First-principles data

Compound & Symmetry & Method & Bulk modulus K [GPa] \\
\hline
Hg3Te2Se & C2 & r2SCAN+rVV10 & 24 \\
barium scandium oxide Ba2Sc2O5 & Cmmm & r2SCAN & 112 \\
lutetium niobium oxide LuNbO4 & I4_1/amd & r2SCAN & 146 \\
intermetallic ScPt4Al & I4/mmm & r2SCAN & 211 \\
KCa4Hg2TlC16 & P-3m1 & r2SCAN+rVV10 & 87 \\
L12 ZrPt3 & Pm-3m & r2SCAN & 242 \\
strontium vanadium oxide Sr2VO4 & I4/mmm & r2SCAN+U & 136 \\
TiGeBi & P4/nmm & r2SCAN & 95 \\
Sr7CrTa4V4O24 & P2/c & r2SCAN+U & 176 \\
Sr2PdBON & P4/nmm & r2SCAN+rVV10 & 107 \\
CaGe2O5 & C2/c & r2SCAN & 115 \\
thallium lutetium aluminum chloride Tl3LuAlCl15 & C222_1 & r2SCAN & 6 \\
iridium indium germanide Ir3In3Ge4 & Im-3m & r2SCAN & 129 \\
Mn4GaAl5 & C2/m & r2SCAN & 92 \\
strontium indium protactinium oxide Sr2InPaO6 & P2_1/c & r2SCAN & 136 \\
AlTi3N2 MAX phase & - & r2SCAN & 194 \\
Ba26EuGe12O3 & I4/m & r2SCAN & 26 \\
mercury titanium tantalum oxide Hg4Ti6Ta4O25 & P-1 & r2SCAN+U & 90 \\
(CO2)(SO2F2) & P4_2cm & r2SCAN+rVV10 & 10 \\
intermetallic BaFe2Co & Cmcm & r2SCAN & 36 \\
GeSi15C16 & Pmm2 & r2SCAN+rVV10 & 227 \\
zinc beryllium sulfide Zn23Be2S24 & P1 & r2SCAN & 71 \\
cadmium indium fluoride CdInF3 & Pnma & r2SCAN+rVV10 & 42 \\
Co2AuSe4 & Fd-3m & r2SCAN+rVV10 & 108 \\